Compound & Space group & System & Method & Remark & Result \\
\hline
second transition state in the aqueous oxidation of the In-P bond of In(OH)2(H2O)-PH2 (a cluster model of InP) by Cl2 & - & 3 further explicit waters, etchant at 1 mol/L, multistep oxidation; at this point: In-P breaks & ωB97M-V/SMD//B3LYP-D4 & - & In-P Wiberg bond order (bond to the leaving group) 0.17; intrinsic atomic orbital charge on the central In 1.57 e; intrinsic atomic orbital charge on the leaving P 0.37 e \\
Pt & Fm-3m & freestanding [100]-oriented nanowire, 0.86 nm in diameter,, 15 atoms per unit cell, T = 300 K, transport along the wire axis & r2SCAN on rescaled PBEsol geometries & not checked against measurements & ballistic conductance 4.63 G₀; ballistic conductance per cross-sectional area 0.615 ×10¹⁵ S/m²; ratio to the bulk's ballistic conductance per area 0.298; ratio to the bulk's conductivity (at the same constant relaxation time) 0.126; share of the ballistic conductance in the majority spin channel 51 % \\
AlN (amorphous) & - & one N2 molecule, at rest in the lowest-energy site of one cell, centered 2.11 Å from the nearest atom of the pristine glass, shortest contact N–Al 1.90 Å & r2SCAN+rVV10 & a learned potential made the glass; for the intact gas, which may also react with the glass; the gas is partly an ion, which semilocal DFT favours & Bader charge of the molecule -0.66 e; bond length in the molecule 1.149 Å; largest displacement of an atom of the glass 0.22 Å; strain energy of the glass 0.57 eV \\
amorphous SiO2 with one OH group to six Si (modelled as Si36O75H6) & - & reaction Si-OH + H2 → Si-H + H2O of one molecule with one Si-OH bond, at one 1.62 Å bond picked as typical, with the attacked Si bonded to 4 O, and the leaving O to 1 H and 1 Si at an angle of 116° to the bond & transition-state theory on r2SCAN+rVV10 & not checked against measurements; the glass is a bond-switching model; may be several orders of magnitude too high; no tunnelling or back reaction & log10 of the rate constant in s⁻¹ (once the molecule is beside the bond, 25 °C) -24.4; log10 of the rate per bond in s⁻¹ (in equilibrium with the gas at 1 bar, 25 °C) -33.0 \\